Relaxed structures from a DFT study of S on C's site next to Ti on Si's site in SiC (P63mc); 4H polytype, on the quasi-cubic site of C and the quasi-cubic site of Si

They can include metastable forms, forms that only their symmetry keeps from distorting, and reference structures, such as a clean host or a free molecule. Many lattices were held, and may come from another functional. Learned potentials proposed many of the starting structures, and made any amorphous part.

A supercell with the defect (79 C, 1 S, 79 Si and 1 Ti atoms, net moment 2 μB), relaxed in HSE06:
160
Lattice="-6.1558 10.6622 0 7.6948 -2.6655 -10.0772 -12.3116 -5.3311 0" pbc="T T T"
S -10.771 2.666 -8.338
C -6.172 -5.305 -8.19
C -3.055 -5.299 -8.189
C -7.695 -2.665 -8.189
C -4.619 -2.664 -8.192
C 1.52 -2.661 -8.187
C 4.579 -2.664 -8.194
C -1.535 -2.646 -8.185
C -9.217 -0.026 -8.188
C -6.152 0.001 -8.19
C -3.076 -0.004 -8.185
C 0.003 0.006 -8.188
C 3.077 -0.001 -8.187
C -1.54 2.648 -8.186
C -7.655 2.67 -8.186
C -4.598 2.665 -8.188
C 1.54 2.668 -8.186
C -6.156 5.332 -8.189
C -3.083 5.329 -8.193
C -0.017 5.299 -8.194
Si -0.008 -3.553 -7.557
Si -6.169 -3.531 -7.556
Si -3.066 -3.522 -7.56
Si -7.68 -0.91 -7.556
Si -4.617 -0.89 -7.562
Si 1.532 -0.884 -7.553
Si 4.61 -0.887 -7.554
Si -6.119 1.776 -7.556
Si -3.074 1.769 -7.554
Si 0.003 1.772 -7.551
Si 3.077 1.777 -7.56
Si -4.618 4.441 -7.559
Si -1.558 4.414 -7.563
Si 1.538 4.437 -7.553
Si -3.113 7.105 -7.564
Si -4.614 -6.005 -7.494
Si -1.531 -0.877 -7.548
Si -9.045 1.673 -7.493
Si -7.685 4.449 -7.548
Si -0.191 6.999 -7.496
C -7.689 -6.223 -5.666
C -9.233 -3.553 -5.667
C -6.16 -3.552 -5.66
C -3.084 -3.551 -5.67
C -10.774 -0.88 -5.665
C -7.695 -0.891 -5.66
C -4.624 -0.892 -5.672
C 1.533 -0.885 -5.652
C -6.15 1.776 -5.659
C -3.08 1.775 -5.664
C 0.001 1.773 -5.651
C -7.695 4.444 -5.655
C -4.619 4.442 -5.662
C -1.544 4.443 -5.673
C -6.161 7.107 -5.666
C -3.081 7.105 -5.673
C -1.535 -0.882 -5.649
C -12.33 1.767 -5.648
C -9.216 1.771 -5.644
C -10.772 4.461 -5.646
Si -10.773 2.667 -5.05
Si -6.167 -5.321 -5.022
Si -7.698 -2.666 -5.031
Si -4.62 -2.662 -5.037
Si -1.545 -2.665 -5.046
Si -9.231 -0.012 -5.022
Si -6.154 -0.002 -5.035
Si -3.087 -0.003 -5.047
Si 0.001 0.003 -4.987
Si 3.083 -0.001 -5.048
Si -7.675 2.674 -5.02
Si -4.61 2.667 -5.032
Si -1.541 2.67 -5.047
Si 1.54 2.673 -5.047
Si -9.221 5.344 -5.023
Si -6.151 5.336 -5.033
Si -3.079 5.331 -5.04
Si -0.006 5.316 -5.025
Si -4.615 7.994 -5.048
Si -1.556 8.001 -5.025
C -9.207 -5.34 -3.178
C -10.767 -2.639 -3.177
C -6.164 -0.001 -3.15
C -3.106 -0.01 -3.178
C -10.773 2.663 -3.164
C -1.543 2.688 -3.178
C -3.076 5.332 -3.155
C -7.716 7.979 -3.176
C -4.598 7.982 -3.179
C -7.697 -2.667 -3.143
C -4.621 -2.668 -3.15
C -12.313 -0.002 -3.146
C -9.233 0.005 -3.145
C 0 0.001 -3.064
C -13.851 2.665 -3.146
C -7.69 2.669 -3.141
C -4.616 2.666 -3.144
C -12.306 5.331 -3.145
C -9.234 5.326 -3.146
C -6.153 5.332 -3.145
Si -10.693 -4.396 -2.532
Si -7.686 -4.444 -2.511
Si -12.311 -1.784 -2.524
Si -9.231 -1.768 -2.51
Si -6.158 -1.777 -2.517
Si -3.077 -1.777 -2.527
Si -13.852 0.887 -2.52
Si -10.775 0.887 -2.521
Si -7.695 0.892 -2.515
Si -4.627 0.886 -2.515
Si -1.615 0.931 -2.535
Si -15.393 3.558 -2.524
Si -12.311 3.554 -2.52
Si -9.234 3.551 -2.519
Si -6.15 3.558 -2.511
Si -3.076 3.561 -2.516
Si -10.767 6.22 -2.516
Si -7.696 6.214 -2.512
Si -4.608 6.218 -2.516
Si -6.156 8.798 -2.533
C -10.524 -4.3 -0.715
C -1.774 1.019 -0.718
C -6.158 8.615 -0.717
C -12.309 -1.781 -0.628
C -6.155 -1.774 -0.622
C -9.209 -1.726 -0.617
Ti 0.005 0.003 -0.569
C -13.847 0.891 -0.624
C -10.778 0.89 -0.625
C -7.703 0.905 -0.623
C -4.668 0.884 -0.621
C -9.243 3.538 -0.625
C -15.388 3.558 -0.628
C -12.305 3.553 -0.624
C -6.156 3.558 -0.618
C -3.09 3.586 -0.621
C -13.794 6.216 -0.619
C -10.754 6.217 -0.623
C -7.718 6.177 -0.62
C -4.593 6.194 -0.621
C -9.232 8.885 -0.63
Si -7.692 -2.665 -0.007
Si -10.737 -2.644 -0.02
Si -12.315 -0.005 -0.01
Si -9.229 0.024 -0.002
Si -6.181 0.002 -0.004
Si -3.114 0.014 -0.024
Si -13.852 2.668 -0.009
Si -10.776 2.657 -0.001
Si -7.693 2.671 -0.003
Si -4.618 2.664 -0.007
Si -1.564 2.677 -0.021
Si -12.285 5.33 -0.005
Si -9.237 5.307 -0.003
Si -6.153 5.332 -0.006
Si -3.076 5.332 -0.005
Si -15.352 5.35 -0.019
Si -10.77 7.996 -0.01
Si -7.699 7.958 -0.022
Si -4.616 7.969 -0.02
